Simulation summary

At the LDA level, hexagonal TiWRuC (space group P-6m2) shows a ΔH$_f$ of -0.39 eV atom⁻¹.
According to PBEsol, tetragonal Hf$_4$RhIn (space group P4/mmm) has a ΔH$_f$ of -0.40 eV atom⁻¹.
At the BLYP level, tetragonal BaAuAl$_6$ (space group P4/mmm) (remark: doubtful: it includes the strain energy of another functional's geometry) shows a ΔH$_f$ of -0.44 eV atom⁻¹.
According to r2SCAN, tetragonal Mn$_3$SnAs (space group P-4m2) has a ΔH$_f$ of -0.10 eV atom⁻¹.
At the HSE06 level, tetragonal Ca$_2$RuRhGe$_2$ (space group P-4m2) (remark: doubtful: it includes the strain energy of another functional's geometry) shows a ΔH$_f$ of -0.77 eV atom⁻¹.
At the LDA level, tetragonal W$_2$SiP (space group P4mm) shows a ΔH$_f$ of -0.37 eV atom⁻¹.
According to SG4, SrCaPtCu (space group F-43m) has a ΔH$_f$ of -0.28 eV atom⁻¹.
According to HSE06, rhombohedral FrRb$_2$Ag$_3$As$_2$ (space group R-3m) has a ΔH$_f$ of -0.40 eV atom⁻¹.
According to r2SCAN, PtAg2 (space group I4/mmm) has a ΔH$_f$ of -0.02 eV atom⁻¹.
At the HSE06 level, rhombohedral CaIrGaMg (space group R3m) (remark: doubtful: it includes the strain energy of another functional's geometry) shows a ΔH$_f$ of -0.38 eV atom⁻¹.
At the LDA level, tetragonal LiCuAl$_2$Se$_4$ (space group I-4) shows a ΔH$_f$ of -0.85 eV atom⁻¹.
At the r2SCAN+D3(BJ) level, monoclinic Rb$_2$Li$_2$ThO$_4$ (space group C2/m) shows a ΔH$_f$ of -2.53 eV atom⁻¹.